compound & case & theory & remark & barrier for the whole wall to move one step [mJ/m²] \\
\hline
the 180° domain wall on (10-10) in R3c LiTaO3 & the X wall & HSE06 on r2SCAN+rVV10 geometries & not checked against measurements; the cell's two walls differ & 10.9 \\